- (02-1)-oriented Ni8GeSi7 surface (space group P-1), no spin: r2SCAN work function 4.94 eV
- beryllium tin arsenide Be7Sn9As16 (space group I-4): r2SCANh volume 23.0 Å³ per atom
- (210)-oriented Cr3Si-type Mo3Pt surface: r2SCAN surface energy 2.88 J/m²
- cesium barium palladium iodide Cs7BaPd4I24 (space group Fmm2): HSEsol net magnetic moment 0.03 μB per atom
- HfSi2O6 (space group C2/c), N interstitial: r2SCAN change of the cell's net moment with one N atom added 1 μB
- hafnium carbide Hf2C (space group R-3m): r2SCAN shear modulus 57 GPa, Young's modulus 150 GPa
- hafnium zirconium nitride HfZr3N (space group Pmn21), O interstitial: r2SCAN binding energy of one added O atom 5.90 eV, volume that one added O atom takes up -0.2 Å³, change of the cell's net moment with one O atom added 0.00 μB
- Zn(NO3)2 (space group Pa-3): r2SCAN bulk modulus 50 GPa
- (100)-oriented CdIn2Te2Se2 surface (space group C2): r2SCAN+rVV10 semilocal electron affinity 4.87 eV, semilocal ionisation energy 6.08 eV
- Zr5Al4 intermetallic (space group P63/mcm), (10-10)-oriented surface: r2SCAN work function 4.46 eV
- Zr2Ni3Ga5 intermetallic (space group Ibam): r2SCAN formation energy -0.54 eV per atom
- CaLaBi intermetallic (space group I4/mmm): r2SCAN volume 33.6 Å³ per atom